First-principles data

DFT-r2SCAN gives Sc4ZrN4 (10-14) in R-3m, rhombohedral a specific surface energy of 1.85 J/m².

DFT-r2SCAN gives Ba4Sn11OsO16 in P1, triclinic a ρ of 6.09 g/cc, a decomposition energy (negative if stable) of 192 meV atom⁻¹ and a cohesive energy per atom of 4.76 eV per atom.

DFT-r2SCAN predicts that Nb4CuSi (210) in P4/mcc, tetragonal has a specific surface energy of 2.61 J/m².

DFT-r2SCAN gives 2H-CuGaO2 in P63/mmc a ρ of 6.30 g/cc, a decomposition energy (negative if stable) of -12 meV atom⁻¹ and a cohesive energy per atom of 4.61 eV per atom. Experimentally, CuGaO2 (R-3m) has a density of 6.034 g/cm³ (X-ray).

DFT-r2SCAN gives Mg2Co3Si in P63/mmc, hexagonal a magnetic moment of 0.00 μB per atom.

DFT-r2SCAN gives Cu2CdSnSe3S in Cm, monoclinic a formation energy from the elements of -0.47 eV per atom.

DFT-r2SCAN gives Hf2Ta3Si4 in P21/c a cell volume per atom of 16.2 Å3/atom.

the study of adsorption in HSE06 (starting from r2SCAN+rVV10's structures) predicts that defect chalcopyrite zinc indium selenide (100) has an E_ads(H) from HSE06 of 0.34 eV.